{"formula": "InAgBaP₂", "sg": "C2/m", "xc": "DFT-r2SCAN", "a-axis length [Å]": 13.32, "length of lattice vector b [Å]": 4.334, "length of lattice vector c [Å]": 9.336}